First-principles data

HfSiO4 [I41/amd], Si on Hf's site next to a vacancy of O, charge -1, spin 1/2, about C1 symmetry | PBEsol on HSE06 geometries | net spin on all the Hf atoms 0.03 electrons | net spin on all the O atoms 0.34 electrons | net spin on all the Si atoms 0.63 electrons